{"formula": "B2Rh2Y", "sg": "I4/mmm", "xc": "r2SCAN meta-GGA", "remark": "metallic, and in good metals electrons carry most of the heat", "K/μ": 1.30, "longitudinal wave velocity [km s⁻¹]": 5.83, "shear wave velocity [km s⁻¹]": 3.59, "average elastic wave velocity v_m [km s⁻¹]": 3.96, "θ_D [K]": 493, "amorphous limit of the lattice thermal conductivity [W/(m K)]": 1.3}